DFT results

Task: estimate the DFT-r2SCAN result for CaY2Ni4Ga2 (C2/m).
Answer: elastic stiffness constant C46 13.4 GPa

Task: estimate the r2SCAN+rVV10 result for Y5SbSe4 (Immm).
Answer: elastic stiffness constant C44 21.6 GPa, elastic stiffness constant C55 89.4 GPa and elastic stiffness constant C66 19.5 GPa

Task: estimate the DFT-r2SCAN result for AlCa2F8 (#12).
Answer: elastic stiffness constant C11 97.1 GPa, elastic stiffness constant C12 22.6 GPa, elastic stiffness constant C13 72.2 GPa, elastic stiffness constant C22 151 GPa, elastic stiffness constant C23 39.7 GPa and elastic stiffness constant C33 175 GPa

Q: What does r2SCAN+U give for Mn3Fe2Ti(PO4)6 (P1)?
A: The elastic stiffness constant C11 is 236 GPa, the elastic stiffness constant C12 is 108 GPa, the elastic stiffness constant C13 is 92.1 GPa, the elastic stiffness constant C22 is 238 GPa, the elastic stiffness constant C23 is 92.2 GPa and the elastic stiffness constant C33 is 180 GPa.

Task: estimate the DFT-r2SCAN result for Pd3Pt12Ga (P4/mmm).
Answer: elastic stiffness constant C11 301 GPa, elastic stiffness constant C12 220 GPa, elastic stiffness constant C13 218 GPa, elastic stiffness constant C33 311 GPa, elastic stiffness constant C44 75.4 GPa and elastic stiffness constant C66 83.5 GPa

Task: estimate the r2SCAN+rVV10 result for AgBi2Se3Cl (P21/m).
Answer: elastic stiffness constant C44 17.1 GPa, elastic stiffness constant C55 22.9 GPa, elastic stiffness constant C66 23.5 GPa, elastic stiffness constant C15 -6.2 GPa, elastic stiffness constant C25 -3.9 GPa and elastic stiffness constant C35 -2.6 GPa

Q: What does r2SCAN+rVV10 give for Pd2TaTe3 (#11)?
A: The elastic stiffness constant C46 is 11.9 GPa.

Q: What does DFT-r2SCAN give for Se3Zr2 (#15)?
A: The elastic stiffness constant C46 is 26.1 GPa.

Q: What does DFT-r2SCAN give for AlCr2Se4 (#227)?
A: The elastic stiffness constant C11 is 96.2 GPa, the elastic stiffness constant C12 is 64.6 GPa and the elastic stiffness constant C44 is 40.7 GPa.

Task: estimate the r2SCAN+rVV10 result for C12H8O10P2W2 (#2).
Answer: elastic stiffness constant C11 20.1 GPa, elastic stiffness constant C12 4.8 GPa, elastic stiffness constant C13 7.4 GPa, elastic stiffness constant C22 21.4 GPa, elastic stiffness constant C23 10.3 GPa and elastic stiffness constant C33 25.0 GPa

Q: What does DFT-r2SCAN give for AgCuF6 (#148)?
A: The elastic stiffness constant C11 is 61.0 GPa, the elastic stiffness constant C12 is -5.7 GPa, the elastic stiffness constant C13 is 31.7 GPa, the elastic stiffness constant C33 is 92.3 GPa, the elastic stiffness constant C44 is 51.3 GPa and the elastic stiffness constant C14 is -24.2 GPa.

Task: estimate the DFT-r2SCAN result for Mg2Co3As (R-3m).
Answer: elastic stiffness constant C11 220 GPa, elastic stiffness constant C12 67.0 GPa, elastic stiffness constant C13 62.8 GPa, elastic stiffness constant C33 249 GPa, elastic stiffness constant C44 69.3 GPa and elastic stiffness constant C14 17.9 GPa

Q: What does r2SCAN+rVV10 give for CuHg2GaSe4 (I-42m)?
A: The elastic stiffness constant C11 is 74.0 GPa, the elastic stiffness constant C12 is 51.0 GPa, the elastic stiffness constant C13 is 54.2 GPa, the elastic stiffness constant C33 is 81.3 GPa, the elastic stiffness constant C44 is 24.2 GPa and the elastic stiffness constant C66 is 29.0 GPa.

Task: estimate the DFT-r2SCAN result for MnRhRuSn (#216).
Answer: elastic stiffness constant C11 275 GPa, elastic stiffness constant C12 153 GPa and elastic stiffness constant C44 118 GPa

Q: What does r2SCAN+U give for MnMoO3(SeO3)·H2O (#2)?
A: The elastic stiffness constant C44 is 28.3 GPa, the elastic stiffness constant C55 is 31.2 GPa, the elastic stiffness constant C66 is 37.0 GPa, the elastic stiffness constant C14 is -4.0 GPa, the elastic stiffness constant C15 is -9.7 GPa and the elastic stiffness constant C16 is -15.5 GPa.

Q: What does r2SCAN+U give for Gd5O12V2 (#5)?
A: The elastic stiffness constant C46 is 8.0 GPa.

Q: What does DFT-r2SCAN give for Pt2Zn13 (#2)?
A: The elastic stiffness constant C45 is 18.1 GPa, the elastic stiffness constant C46 is -8.8 GPa and the elastic stiffness constant C56 is 8.2 GPa.

Q: What does DFT-r2SCAN give for BaIn7 (#123)?
A: The elastic stiffness constant C11 is 49.8 GPa, the elastic stiffness constant C12 is 42.6 GPa, the elastic stiffness constant C13 is 26.4 GPa, the elastic stiffness constant C33 is 72.3 GPa, the elastic stiffness constant C44 is 24.3 GPa and the elastic stiffness constant C66 is 11.1 GPa.

Task: estimate the DFT-r2SCAN result for BiO9P3 (#14).
Answer: elastic stiffness constant C11 129 GPa, elastic stiffness constant C12 24.2 GPa, elastic stiffness constant C13 34.3 GPa, elastic stiffness constant C22 130 GPa, elastic stiffness constant C23 29.4 GPa and elastic stiffness constant C33 130 GPa

Q: What does DFT-r2SCAN give for Se6Ti3V (#148)?
A: The elastic stiffness constant C11 is 123 GPa, the elastic stiffness constant C12 is 27.1 GPa, the elastic stiffness constant C13 is 31.6 GPa, the elastic stiffness constant C33 is 90.1 GPa, the elastic stiffness constant C44 is 49.3 GPa and the elastic stiffness constant C14 is -1.5 GPa.

Task: estimate the DFT-r2SCAN result for B3LaO6 (#15).
Answer: elastic stiffness constant C11 181 GPa, elastic stiffness constant C12 84.7 GPa, elastic stiffness constant C13 108 GPa, elastic stiffness constant C22 246 GPa, elastic stiffness constant C23 110 GPa and elastic stiffness constant C33 205 GPa

Task: estimate the r2SCAN+U+rVV10 result for CoBr2·4H2O (#14).
Answer: elastic stiffness constant C11 47.2 GPa, elastic stiffness constant C12 8.4 GPa, elastic stiffness constant C13 20.7 GPa, elastic stiffness constant C22 25.9 GPa, elastic stiffness constant C23 8.4 GPa and elastic stiffness constant C33 41.3 GPa

Task: estimate the DFT-r2SCAN result for Pd4Zn3 (#148) (remark: elastically unstable).
Answer: elastic stiffness constant C15 46.6 GPa

Q: What does DFT-r2SCAN give for HfZr2Pd4As4 (Pm)?
A: The elastic stiffness constant C44 is 57.5 GPa, the elastic stiffness constant C55 is 50.4 GPa, the elastic stiffness constant C66 is 72.4 GPa, the elastic stiffness constant C15 is 4.7 GPa, the elastic stiffness constant C25 is -0.7 GPa and the elastic stiffness constant C35 is 7.5 GPa.

Q: What does DFT-r2SCAN give for monoclinic AgF4K2?
A: The elastic stiffness constant C11 is 51.3 GPa, the elastic stiffness constant C12 is 26.4 GPa, the elastic stiffness constant C13 is 28.9 GPa, the elastic stiffness constant C22 is 48.1 GPa, the elastic stiffness constant C23 is 24.5 GPa and the elastic stiffness constant C33 is 62.0 GPa.

Task: estimate the DFT-r2SCAN result for Pd4In (C2/m) (remark: elastically unstable).
Answer: elastic stiffness constant C44 21.3 GPa, elastic stiffness constant C55 41.4 GPa, elastic stiffness constant C66 42.5 GPa, elastic stiffness constant C15 20.0 GPa, elastic stiffness constant C25 -44.8 GPa and elastic stiffness constant C35 8.3 GPa

Task: estimate the r2SCAN+rVV10 result for C10H8ClN3O2 (#2).
Answer: elastic stiffness constant C45 -0.8 GPa, elastic stiffness constant C46 2.9 GPa and elastic stiffness constant C56 -0.7 GPa

Task: estimate the r2SCAN+rVV10 result for AgIn3Sb2Te2 (#115).
Answer: elastic stiffness constant C11 73.8 GPa, elastic stiffness constant C12 23.9 GPa, elastic stiffness constant C13 37.4 GPa, elastic stiffness constant C33 59.4 GPa, elastic stiffness constant C44 22.2 GPa and elastic stiffness constant C66 11.1 GPa

Q: What does DFT-r2SCAN give for As2CuPtSr (#129)?
A: The elastic stiffness constant C11 is 140 GPa, the elastic stiffness constant C12 is 67.2 GPa, the elastic stiffness constant C13 is 72.4 GPa, the elastic stiffness constant C33 is 151 GPa, the elastic stiffness constant C44 is 46.6 GPa and the elastic stiffness constant C66 is 32.7 GPa.

Q: What does DFT-r2SCAN give for MnPd7 (#65)?
A: The elastic stiffness constant C11 is 274 GPa, the elastic stiffness constant C12 is 101 GPa, the elastic stiffness constant C13 is 146 GPa, the elastic stiffness constant C22 is 267 GPa, the elastic stiffness constant C23 is 153 GPa and the elastic stiffness constant C33 is 219 GPa.

Q: What does DFT-r2SCAN give for Al4CuPtY2 (#38)?
A: The elastic stiffness constant C44 is 63.1 GPa, the elastic stiffness constant C55 is 64.2 GPa and the elastic stiffness constant C66 is 106 GPa.

Q: What does DFT-r2SCAN give for LaTa2N4 (Cmcm)?
A: The elastic stiffness constant C11 is 461 GPa, the elastic stiffness constant C12 is 163 GPa, the elastic stiffness constant C13 is 125 GPa, the elastic stiffness constant C22 is 420 GPa, the elastic stiffness constant C23 is 182 GPa and the elastic stiffness constant C33 is 439 GPa.